Crystal & Symmetry & System & Theory & Result & observed \\
\hline
iron vanadium germanide Fe$_{2}$VGe & Fm-3m, #225 & double counting: fixed, bands: pbesol, kelvin: 600 & PBEsol+DMFT at 600 K with a fixed double counting, paramagnetic & charge gap of the paramagnetic DMFT solution 0.0 eV; m*/m$_{DFT}$ from DMFT 1.95; linear specific-heat coefficient γ (DMFT, per f.u.) 27.0 mJ/(mol K²); largest long-lived local moment along one axis in paramagnetic DMFT 0.62 μ_B; largest DMFT instantaneous on-site magnetic moment (z component) 1.76 μ_B & - \\
I-Cu2WS4 & I-42m & - & r²SCAN+rVV10 & net magnetization 0.00 μB/atom & - \\
MnGa intermetallic & P2$_{1}$, #4 & - & DFT-r2SCAN & largest local moment 3.53 μ_B; μ$_{0M}$ 0.00 T; modulus of the electron spin polarization P(E$_{F}$) 0.00 %; energy gain of the FM state over the most stable alternative spin configuration -42 meV per magnetic atom & MnGa (L1_0, P4/mmm): saturation magnetisation = 0.78 T \\
samarium molybdenum manganese germanide SmMoMnGe$_{2}$ & P4/nmm, #129 & (104) slab & DFT-r2SCAN & specific surface energy 1.29 J/m2 & - \\
CuGa3O6 & Pmna & - & DFT-r2SCAN & heat of formation -1.64 eV atom⁻¹ & - \\
CaZrSi & P4/nmm & - & DFT-r2SCAN & ρ$_{calc}$ 3.60 g/cm3; cohesion energy 4.67 eV atom⁻¹; DOS at the Fermi level 0.968 per eV per atom & - \\
Rb4NaGeO3(NH)(NH2) & P-1 & - & G0W0 with the Bethe-Salpeter equation (from r²SCAN) & calculated G0W0+BSE optical gap 3.50 eV; G0W0-BSE energy of the first direct exciton 3.53 eV; calculated exciton binding energy included in the optical gap 0.72 eV & - \\
LaOPPt & I4/mmm, #139 & - & r²SCAN+rVV10 & ρ$_{calc}$ 9.11 g/cm3; energy above the lowest-energy combination of other phases 51 meV atom⁻¹; cohesion energy 6.33 eV atom⁻¹; DOS at the Fermi level 0.35 per eV per atom & - \\
Rh$_{3}$SbTe$_{5}$ & Pnma, #62 & - & r²SCAN+rVV10 & volume per atom 23.4 Å^3/atom & - \\
bismuth gallium oxide BiGaO$_{3}$ & Pmc2$_{1}$, #26 & - & DFT-r2SCAN & volume per atom 13.3 Å^3/atom & - \\
Ga$_{2}$Mg$_{2}$N$_{5}$P & P1, #1 & - & r²SCAN+rVV10 & volume per atom 11.0 Å^3/atom & - \\
V$_{2}$RuAg intermetallic & P4/nmm, #129 & - & DFT-r2SCAN & ρ$_{calc}$ 8.95 g/cm3; energy above the lowest-energy combination of other phases 204 meV atom⁻¹; cohesion energy 4.70 eV atom⁻¹; DOS at the Fermi level 0.70 per eV per atom & - \\